1. 4H-carborundum, B substitutional on C, 4H polytype, charge +1, C3v symmetry, atom: the defect's B, with 4 Si as neighbours: RPBE at r2SCAN's lattice (remark: may depend on the cell's size and k-points) highest local vibrational mode (LVM) frequency with only this atom allowed to move 759 cm⁻¹
2. beta-gallium sesquioxide, N–Si defect pair (N_O–Si_Ga), charge 0, at a 4-fold site of O and a 4-fold site of Ga, Cs symmetry, atom: the defect's Si, with 3 O and 1 N as neighbours: DFT-r2SCAN highest local vibrational mode (LVM) frequency with only this atom allowed to move 622 cm⁻¹, second-highest vibrational wavenumber from the single-atom partial Hessian (all other atoms frozen) 618 cm⁻¹, Einstein-oscillator wavenumber ν̃_E for one atom vibrating along its axis of smallest force constant in an otherwise rigid lattice 574 cm⁻¹
3. c-boron nitride, Be–C defect pair (Be_B–C_N), charge -1, C3v symmetry, atom: the defect's C, with 3 B and 1 Be as neighbours: HSE06 at r2SCAN's lattice highest local vibrational mode (LVM) frequency with only this atom allowed to move 991 cm⁻¹
4. gallium monoarsenide, Cu–S defect pair (Cu_Ga–S_As), charge -1, C3v symmetry, atom: the defect's S, with 1 Cu and 3 Ga as neighbours: PBEsol at r2SCAN's lattice highest single-atom vibrational wavenumber in a 64-site cell with one k-point and all other atoms frozen 252 cm⁻¹
5. HfO2 (Pca21), C on O's site next to Si on Hf's site, charge +1, at a 4-fold site of O, C1 symmetry, atom: the defect's C, with 1 O, 1 Si and 2 Hf as neighbours: DFT-r2SCAN highest local vibrational mode (LVM) frequency with only this atom allowed to move 852 cm⁻¹, second-highest vibrational wavenumber from the single-atom partial Hessian (all other atoms frozen) 645 cm⁻¹, Einstein-oscillator wavenumber ν̃_E for one atom vibrating along its axis of smallest force constant in an otherwise rigid lattice 381 cm⁻¹
6. theta-aluminum(III) oxide, Mg–N defect pair (Mg_Al–N_O), charge +1, at a 3-fold site of O, C1 symmetry, atom: the defect's N, with 1 O and 2 Al as neighbours: DFT-r2SCAN highest local vibrational mode (LVM) frequency with only this atom allowed to move 807 cm⁻¹, second-highest vibrational wavenumber from the single-atom partial Hessian (all other atoms frozen) 632 cm⁻¹, Einstein-oscillator wavenumber ν̃_E for one atom vibrating along its axis of smallest force constant in an otherwise rigid lattice 389 cm⁻¹
7. aluminium nitride, N–N defect pair (N_i–N_i), charge +2, Cs symmetry, atom: the other of the defect's two N, with 2 N and 1 Al as neighbours: DFT-r2SCAN highest local vibrational mode (LVM) frequency with only this atom allowed to move 1117 cm⁻¹, second-highest vibrational wavenumber from the single-atom partial Hessian (all other atoms frozen) 984 cm⁻¹, Einstein-oscillator wavenumber ν̃_E for one atom vibrating along its axis of smallest force constant in an otherwise rigid lattice 462 cm⁻¹
8. gallium mononitride, F–Li defect pair (F_N–Li_Ga), charge 0, Cs symmetry, atom: the defect's Li, with 3 N and 1 F as neighbours: DFT-r2SCAN highest local vibrational mode (LVM) frequency with only this atom allowed to move 531 cm⁻¹, second-highest vibrational wavenumber from the single-atom partial Hessian (all other atoms frozen) 514 cm⁻¹, Einstein-oscillator wavenumber ν̃_E for one atom vibrating along its axis of smallest force constant in an otherwise rigid lattice 350 cm⁻¹
9. α-quartz germanium(IV) oxide (P3121, trigonal), F–H defect pair (F_O–H_i), charge 0, C1 symmetry, atom: the defect's F, with 1 Ge and 1 H as neighbours: DFT-r2SCAN highest local vibrational mode (LVM) frequency with only this atom allowed to move 607 cm⁻¹, second-highest vibrational wavenumber from the single-atom partial Hessian (all other atoms frozen) 272 cm⁻¹, Einstein-oscillator wavenumber ν̃_E for one atom vibrating along its axis of smallest force constant in an otherwise rigid lattice 164 cm⁻¹
10. bixbyite scandium sesquioxide, F–N defect pair (F_O–N_O), charge -1, C1 symmetry, atom: the defect's N, with 4 Sc as neighbours: DFT-r2SCAN highest local vibrational mode (LVM) frequency with only this atom allowed to move 654 cm⁻¹, second-highest vibrational wavenumber from the single-atom partial Hessian (all other atoms frozen) 511 cm⁻¹, Einstein-oscillator wavenumber ν̃_E for one atom vibrating along its axis of smallest force constant in an otherwise rigid lattice 471 cm⁻¹
11. aluminium arsenide, C–H defect pair (C_As–H_i), charge 0, C3v symmetry, atom: the defect's H, with 1 C as neighbours: DFT-r2SCAN highest local vibrational mode (LVM) frequency with only this atom allowed to move 2599 cm⁻¹, second-highest vibrational wavenumber from the single-atom partial Hessian (all other atoms frozen) 591 cm⁻¹, Einstein-oscillator wavenumber ν̃_E for one atom vibrating along its axis of smallest force constant in an otherwise rigid lattice 579 cm⁻¹
12. rutile TiO2 (P42/mnm), Mg on Ti's site next to interstitial H, charge -1, C1 symmetry, atom: the defect's H, with 1 O and 1 Ti as neighbours: DFT-r2SCAN (remark: the perfect host has unstable modes in r2SCAN) highest local vibrational mode (LVM) frequency with only this atom allowed to move 3451 cm⁻¹, second-highest vibrational wavenumber from the single-atom partial Hessian (all other atoms frozen) 1029 cm⁻¹, Einstein-oscillator wavenumber ν̃_E for one atom vibrating along its axis of smallest force constant in an otherwise rigid lattice 688 cm⁻¹
13. diamond (carbon), O–O defect pair (O_C–O_C), charge -1, Cs but nearly C2h symmetry, atom: the defect's O with the shorter distance to its nearest C, with 2 C as neighbours: HSE06 at r2SCAN's lattice highest local vibrational mode (LVM) frequency with only this atom allowed to move 986 cm⁻¹
14. indium monophosphide, Mg–P defect pair (Mg_In–P_In), charge +1, Cs symmetry, atom: the defect's Mg, with 4 P as neighbours: DFT-r2SCAN (remark: further local modes may be missing) highest local vibrational mode (LVM) frequency with only this atom allowed to move 291 cm⁻¹, second-highest vibrational wavenumber from the single-atom partial Hessian (all other atoms frozen) 272 cm⁻¹, Einstein-oscillator wavenumber ν̃_E for one atom vibrating along its axis of smallest force constant in an otherwise rigid lattice 236 cm⁻¹
15. α-quartz SiO2 (P3221), Al on Si's site next to interstitial F, charge -1, C1 symmetry, atom: the defect's Al, with 4 O as neighbours: RPBE at r2SCAN's lattice highest local vibrational mode (LVM) frequency with only this atom allowed to move 588 cm⁻¹
16. germanium, substitutional S impurity, at the measured lattice, charge +1, Td symmetry, atom: the defect's S, with 4 Ge as neighbours: DFT-HSE06 (remark: the cell may be too small) highest single-atom vibrational wavenumber in a 64-site cell with one k-point and all other atoms frozen 196 cm⁻¹